Simulation summary

monoclinic SrLa2P2Cl2 [Cc], neutral vacant La site (Va_La) (site 2 of 2), 28-atom cell / DFT (PBEsol) / average outward breathing displacement of the defect's nearest neighbours 0.025 Å / displacement d_max of the most displaced host atom 0.914 Å
rhombohedral YIn2GaO6 [R3], neutral Ga antisite on the Y site (Ga_Y), 40-atom cell / DFT (PBE) / average outward breathing displacement of the defect's nearest neighbours -0.166 Å / displacement d_max of the most displaced host atom 0.237 Å
rhombohedral BaTiO3, neutral vacant Ba site (Va_Ba), 35-atom cell / DFT (PBE) / average outward breathing displacement of the defect's nearest neighbours 0.040 Å / displacement d_max of the most displaced host atom 0.097 Å
trigonal LiAlS2 [P3m1], neutral vacant Al site (Va_Al), 36-atom cell / DFT (PBEsol) / average outward breathing displacement of the defect's nearest neighbours 0.118 Å / displacement d_max of the most displaced host atom 1.840 Å
zinc-blende ZnS, neutral vacant S site (Va_S), 32-atom cell / DFT (PBE) / average outward breathing displacement of the defect's nearest neighbours -0.248 Å / displacement d_max of the most displaced host atom 0.470 Å
trigonal Si2CGe [P3m1], neutral vacant Ge site (Va_Ge) (site 3 of 3), 36-atom cell / DFT (PBE) / average outward breathing displacement of the defect's nearest neighbours -0.539 Å / displacement d_max of the most displaced host atom 0.605 Å
Be2GaTi3 [P-3m1], neutral Ga-on-Be antisite, 36-atom cell / r2SCAN meta-GGA / average outward breathing displacement of the defect's nearest neighbours 0.036 Å / displacement d_max of the most displaced host atom 0.572 Å
orthorhombic WMo2ReSe8 [Pmm2], neutral Re antisite on the Mo site (Re_Mo) (site 1 of 2), 24-atom cell / PBE+D3(BJ) / average outward breathing displacement of the defect's nearest neighbours -0.004 Å / displacement d_max of the most displaced host atom 0.021 Å